Relaxed structures from a DFT study of F on O's site next to a vacancy of Mg in MgO (Fm-3m)

They can include metastable forms, forms that only their symmetry keeps from distorting, and reference structures, such as a clean host or a free molecule. Many lattices were held, and may come from another functional. Learned potentials proposed many of the starting structures, and made any amorphous part.

A supercell with the defect (1 F, 79 Mg and 79 O atoms, charge +1, net moment 2 μB), relaxed in HSE06:
159
Lattice="4.2038 8.4076 -8.4076 8.4076 8.4076 4.2038 8.4076 -8.4076 4.2038" pbc="T T T"
O 8.394 4.214 -6.311
Mg 4.163 6.306 -6.348
O 6.307 6.314 -6.305
Mg 6.305 8.447 -6.254
O 8.395 2.111 -4.209
Mg 10.505 2.103 -4.207
O 2.109 4.202 -4.205
Mg 4.198 4.204 -4.205
O 6.303 4.228 -4.211
Mg 8.411 4.206 -4.206
O 10.507 4.203 -4.209
Mg 12.605 4.211 -4.205
O 4.232 6.309 -4.222
O 8.376 6.31 -4.226
Mg 10.513 6.305 -4.208
O 6.302 8.382 -4.209
Mg 8.411 8.409 -4.204
O 10.507 8.412 -4.212
O 8.396 10.501 -4.209
Mg 10.505 10.517 -4.207
O 10.492 12.605 -4.202
Mg 12.573 12.664 -4.204
O 12.514 14.719 -4.181
Mg 6.303 6.303 -4.068
O 8.404 0.006 -2.1
Mg 10.494 0.004 -2.102
O 12.642 -0.006 -2.125
O 2.106 2.081 -2.086
Mg 4.198 2.094 -2.096
O 6.3 2.102 -2.1
Mg 8.406 2.105 -2.101
O 10.511 2.097 -2.11
Mg 12.606 2.108 -2.108
O 14.712 2.095 -2.115
O 4.205 4.204 -2.101
Mg 6.305 4.192 -2.079
O 8.401 4.208 -2.109
Mg 10.509 4.2 -2.108
O 12.613 4.201 -2.111
Mg 14.712 4.216 -2.093
O 16.811 4.201 -2.103
O 6.301 6.307 -2.07
Mg 8.414 6.307 -2.085
O 10.504 6.307 -2.121
Mg 12.614 6.305 -2.106
O 14.714 6.305 -2.101
Mg 16.81 6.305 -2.1
O 8.401 8.407 -2.109
Mg 10.509 8.414 -2.11
O 12.615 8.414 -2.115
Mg 14.711 8.39 -2.093
O 16.807 8.414 -2.104
Mg 8.406 10.51 -2.101
O 10.512 10.515 -2.112
Mg 12.606 10.513 -2.108
O 14.712 10.523 -2.129
Mg 10.498 12.61 -2.102
O 12.626 12.622 -2.107
Mg 14.713 12.587 -2.07
Mg 6.348 -2.105 -0.002
O 8.417 -2.101 0.005
Mg 10.506 -2.103 -0.005
Mg 4.269 -0.041 0
O 6.326 0.009 0.006
Mg 8.415 0.009 0.001
O 10.52 0.005 -0.002
Mg 12.607 0.003 0.002
F 2.103 0.119 0.022
O 4.189 2.084 0.004
Mg 6.312 2.104 0.006
O 8.415 2.109 0.004
Mg 10.512 2.112 -0.003
O 12.615 2.098 -0.002
Mg 14.709 2.117 0.01
Mg 2.103 2.197 -0.007
Mg 4.213 4.211 0.006
O 6.306 4.198 0.008
Mg 8.41 4.214 0.003
O 10.512 4.193 -0.023
Mg 12.611 4.216 -0.003
O 14.709 4.2 0.001
Mg 16.806 4.201 0
Mg 6.318 6.305 0.022
O 8.4 6.31 -0.009
Mg 10.513 6.303 -0.032
O 12.62 6.31 -0.017
Mg 14.7 6.305 0.011
O 16.802 6.307 0.001
Mg 18.874 6.303 -0.004
Mg 8.409 8.401 -0.001
O 10.512 8.421 -0.028
Mg 12.612 8.399 -0.007
O 14.706 8.416 0
Mg 16.804 8.413 0
O 18.895 8.416 0.002
Mg 20.954 8.366 -0.001
Mg 10.512 10.507 -0.004
O 12.617 10.512 -0.003
Mg 14.709 10.504 0.01
O 10.512 6.312 1.978
Mg 10.511 8.351 2.033
Mg 6.318 -4.207 2.103
O 8.417 -4.209 2.105
Mg 10.512 -4.2 2.092
Mg 4.245 -2.102 2.058
O 6.324 -2.098 2.114
Mg 8.416 -2.103 2.104
O 10.519 -2.103 2.094
Mg 12.604 -2.103 2.123
O 4.173 -0.006 2.079
Mg 6.323 0.006 2.104
O 8.42 0.007 2.107
Mg 10.513 -0.011 2.091
O 12.613 0.001 2.106
Mg 14.712 0.014 2.125
Mg 4.208 2.108 2.098
O 6.308 2.102 2.106
Mg 8.416 2.119 2.104
O 10.514 2.123 2.126
Mg 12.607 2.117 2.106
O 14.708 2.101 2.104
Mg 6.307 4.213 2.104
O 8.418 4.211 2.114
O 12.603 4.21 2.113
Mg 14.711 4.214 2.103
O 16.812 4.201 2.104
Mg 10.511 4.268 2.061
O 6.3 6.31 2.105
O 14.714 6.31 2.104
Mg 16.809 6.307 2.103
O 18.901 6.31 2.113
O 8.434 8.404 2.131
O 12.588 8.405 2.13
Mg 14.714 8.401 2.102
Mg 8.473 6.305 2.153
Mg 12.55 6.305 2.15
O 8.424 -6.325 4.204
O 10.512 -4.188 4.202
O 8.41 -2.102 4.202
Mg 10.51 -2.106 4.206
O 12.614 -2.103 4.208
Mg 8.401 -0.013 4.201
O 10.512 -0.027 4.201
Mg 12.622 -0.014 4.209
O 14.713 0.01 4.214
Mg 10.51 1.975 4.194
O 8.437 2.124 4.204
O 12.585 2.123 4.207
Mg 14.719 2.108 4.209
O 16.821 2.095 4.207
O 10.51 4.21 4.219
O 14.729 4.196 4.21
Mg 16.822 4.197 4.205
Mg 12.65 4.255 4.204
O 12.708 6.311 4.226
Mg 14.71 -0.006 6.307
Mg 12.615 2.106 6.303
O 14.714 2.101 6.308
Mg 16.824 2.093 6.31
